Simulation summary

VMo4 (010) surface [C2/m], slab thickness = 4.4 Å by rev-vdW-DF2 → near-Fermi-level density of states (DOS, window half-width ≈ 0.2 eV) 1.214 states/eV per atom
δ′-dititanium nitride (101) surface, slab thickness = 14.9 Å by HISS → near-Fermi-level density of states (DOS, window half-width ≈ 0.2 eV) 0.401 states/eV per atom
La3PAs2 (001) surface [Immm], slab thickness = 6.4 Å by PBEsol → near-Fermi-level density of states (DOS, window half-width ≈ 0.2 eV) 0.575 states/eV per atom
SrTiSn3 (11-20) surface [P6_3/mmc], slab thickness = 13.8 Å by vdW-DF-cx → near-Fermi-level density of states (DOS, window half-width ≈ 0.2 eV) 0.725 states/eV per atom